Computed values

## YCl3 (C2/m), two-dimensional crystal, 1 layer
HSE06@PBE results
ionization energy: 9.35 eV

## 4H-Cu (P63/mmc), (0001) face, 14.7 Å film
EAM (force field) results
E_surf: 1.17 J m⁻²
observed: Cu (Fm-3m): mean surface energy = 1.7 J/m² (solid-vapor)

## Bi, (11-20) film, about 9 Å thick, with Sb for the outermost Bi
DFT-PBEsol results
WF: 4.48 eV

## β-brass (CuZn) (Pm-3m), (110) surface, 8.4 Å film
r²SCAN+D3(BJ) results
remark: doubtful
density of states within about 0.2 eV of the Fermi energy: 0.333 states/eV per atom

## anti-K2NiF4-type Ca4Bi2O
SevenNet-0 (machine-learned potential) results
mean atomic volume: 27.2 A^3/atom

## Cd3ZnSe4 (Pmm2)
DFT-PBEsol results
electron band mass: 0.06 m0

## Cd2SeTe (P3m1)
RPBE results
theoretical bandgap energy: 0.31 eV

## Hf3Si2 (P4/mbm), (100) face, 3.5 Å film
DFT (LDA) results
remark: doubtful: it includes the strain energy of another functional's geometry
E_surf: 2.72 J m⁻²

## NbWS3Te (P3m1), I atom occupying a Te lattice site, under +0.8% of biaxial strain in the (0001) plane (on the ordered crystal's own axes), 1 in 4
rev-vdW-DF2 results
a-axis lattice constant: 3.338 Å
cell parameter along the c axis: 12.47 Å
mean distance between the dopant and its 3 nearest neighbours: 2.747 Å
relative change in volume per atom: -0.407 %

## CoMgZn3O5 (Imm2)
DFT-PBE results
remark: doubtful
density of states within about 0.4 eV of the Fermi energy: 0.311 states/eV per atom
spin polarisation near the Fermi level: -83.82 %

## Cd2SSe (P3m1), neutral S interstitial, 36-atom cell, from the pure elements
MACE-MPA-0 (machine-learned potential) results
E_form: 1.31 eV

## HfZnO3 (R32), neutral interstitial F atom, 40-atom cell
DFT-PBEsol results
largest atomic shift in the host crystal: 0.947 Å

## HfS2 (C2/m)
PBE+D3(BJ) results
mean atomic volume: 21.6 A^3/atom

## AlGaAs2 (Cm), neutral As vacancy (site 4 of 4), 36-atom cell
DFT (LDA) results
mean radial shift ⟨Δr⟩ of the defect's first neighbours (negative if inward): -0.249 Å
largest atomic shift in the host crystal: 0.464 Å

## CdCl2-type CdBr2, two-dimensional crystal, 3 layers
r²SCAN+D4 results
theoretical minimum vertical band gap: 3.591 eV
observed: bulk CdBr2 (R-3m): band gap = 4.5 eV

## Y2ScAlN4 (R3m), (11-20) face, 8.2 Å film
DFT-HSE06 results
ionization energy: 3.57 eV